Simulation summary

We ran r²SCAN on NbW3 (#25) and found that its mass density is 16.07 g/cm^3, its average nearest-neighbor distance ⟨dNN⟩ is 2.616 angstrom, its unit-cell parameter a is 5.104 angstrom, its lattice constant b is 5.117 angstrom, its unit-cell parameter c is 5.098 angstrom and its mean first-shell distance ⟨R⟩ for the Nb site is 2.917 angstrom.
We ran r²SCAN on Al4NbZr (#216) ((001) biaxial strain, ε = -0.5%) and found that its mass density is 4.897 g/cm^3, its average nearest-neighbor distance ⟨dNN⟩ is 2.739 angstrom, its minimum distance from Nb to its nearest neighbors is 3.039 angstrom, its longest Nb bond length in the first coordination shell is 3.180 angstrom and its ε⊥ (normal to the (001) plane) is 0.228 %.
We ran r²SCAN on AgAlSO5 (C2/c) and found that its mass density is 4.612 g/cm^3, its average nearest-neighbor distance ⟨dNN⟩ is 1.650 angstrom, its unit-cell parameter a is 6.794 angstrom, its lattice constant b is 8.594 angstrom, its unit-cell parameter c is 6.680 angstrom and its lattice angle β of the conventional cell is 114.3 deg.
When Co2Sr3O6 (#139) is calculated with r²SCAN, the mass density is 5.453 g/cm^3, the average nearest-neighbor distance ⟨dNN⟩ is 2.083 angstrom, the unit-cell parameter a is 3.788 angstrom, the unit-cell parameter c is 20.23 angstrom and the mean Co-site bond distance (CN = 5) is 1.926 angstrom.
We ran r²SCAN on ZrPdAuAl (Imm2) and found that its mass density is 10.12 g/cm^3, its average nearest-neighbor distance ⟨dNN⟩ is 2.815 angstrom, its mean bond length at the Au site for 8-fold coordination is 2.822 angstrom and its mean bond length at the Pd site for 8-fold coordination is 2.822 angstrom.
When TaVN2 (Cmc21) is calculated with r²SCAN, the mass density is 11.10 g/cm^3, the average nearest-neighbor distance ⟨dNN⟩ is 2.130 angstrom, the unit-cell parameter a is 5.525 angstrom, the lattice constant b is 5.694 angstrom, the unit-cell parameter c is 4.944 angstrom and the mean V-site bond distance (CN = 6) is 2.146 angstrom.
We ran GGA-PBEsol on RbFrSeS3 (#8) and found that its mass density is 4.388 g/cm^3, its average nearest-neighbor distance ⟨dNN⟩ is 2.559 angstrom, its unit-cell parameter a is 8.071 angstrom, its lattice constant b is 4.561 angstrom, its unit-cell parameter c is 10.03 angstrom and its lattice angle β of the conventional cell is 97.33 deg.
We ran r²SCAN on GaAsSSe3 (#1) and found that its mass density is 4.228 g/cm^3, its average nearest-neighbor distance ⟨dNN⟩ is 2.283 angstrom, its unit-cell parameter a is 5.806 angstrom, its lattice constant b is 5.901 angstrom, its unit-cell parameter c is 6.248 angstrom and its mean As-site bond distance (CN = 4) is 2.302 angstrom.
We ran r²SCAN on MgAgAsS4 (#82) and found that its mass density is 3.516 g/cm^3, its average nearest-neighbor distance ⟨dNN⟩ is 2.283 angstrom, its unit-cell parameter a is 5.540 angstrom, its unit-cell parameter c is 10.32 angstrom and its mean Mg-site bond distance (CN = 4) is 2.465 angstrom.
When PtSnTiS6 (#156) is calculated with r²SCAN+D3(BJ), the mass density is 5.010 g/cm^3, the average nearest-neighbor distance ⟨dNN⟩ is 2.458 angstrom, the unit-cell parameter a is 3.542 angstrom, the unit-cell parameter c is 16.90 angstrom and the mean Ti-site bond distance (CN = 6) is 2.450 angstrom.
When TiNa2Rb2Te4 (#21) is calculated with r²SCAN, the mass density is 3.446 g/cm^3, the average nearest-neighbor distance ⟨dNN⟩ is 2.987 angstrom, the unit-cell parameter a is 7.124 angstrom, the lattice constant b is 14.78 angstrom, the unit-cell parameter c is 7.096 angstrom and the mean bond length at the Rb site for 14-fold coordination is 4.275 angstrom.
We ran r²SCAN on AuPtCoMn (#47) (remark: not the ground state) and found that its mass density is 14.18 g/cm^3, its average nearest-neighbor distance ⟨dNN⟩ is 2.708 angstrom, its unit-cell parameter a is 3.887 angstrom, its lattice constant b is 4.024 angstrom, its unit-cell parameter c is 7.575 angstrom and its mean Co-site bond distance (CN = 12) is 2.758 angstrom.